Computed values

GGA-PBEsol run on ZrPtGe2 in Pmn21, (100) surface plane, 8.1 Å film finished: surface energy σ = 1.4 J/m²
GGA-PBEsol run on In5PSb4 in R3m, Ge atom occupying a Sb lattice site (Ge_Sb) (site 4 of 4), 1 in 12 (remark: doubtful: it relaxed to a cell whose proportions differ from the given one's by over 8%) finished: DOS near EF (about ±0.4 eV) = 0.137 states/eV per atom
r²SCAN run on MgZnO2 in Cm, (010) surface plane, 6.5 Å film finished: avg. NN distance rNN = 1.906 angstrom, slab thickness between the outermost nuclei = 4.984 angstrom, minimum nearest-neighbour distance = 1.861 angstrom
GGA-PBE run on Cu3Au-type Ag3Au, (111) surface plane, 7.2 Å film finished: surface energy σ = 0.8 J/m²